Calculated properties

crystal & space group & case & functional & result \\
\hline
MgCuSi & P31m & Sn-on-Si substitution (next to 6 Cu and 3 Mg), site fraction 1/9 & PET-MAD-S 1.6 (machine-learned potential) & substitution energy 0.1 eV \\
Sc4Co2Au & R-3m & (0001) surface, 14.2 Å film & HSE06 & calculated band gap 0.0 eV \\
ordered ZrSe1.5Te0.5 & C2/m & neutral Se vacancy (site 3 of 3), 36-site supercell, all Δμ = 0 relative to the elemental phases & rVV10 & defect formation energy 2.8 eV \\
TiMnRhGe & F-43m & - & HSE06 & mean electron mass 3.57 m_e \\
Ti5In3 & P63/mcm & Al substituting for In, 1 in 12 & r²SCAN & substitution energy -0.4 eV \\
Cd3Zn5Se4Te4 & Cm & - & HSE06 & calculated widest gap near the Fermi level 0.918 eV; calculated gap between filled and empty levels 0.918 eV \\
fergusonite terbium niobate & - & (010) face, 5.5 Å thick & PBEsol & work function 5.2 eV \\
CaAuGa6 & P4/mmm & - & PBEsol & density of states within about 0.4 eV of the Fermi level 0.286 states/eV per atom \\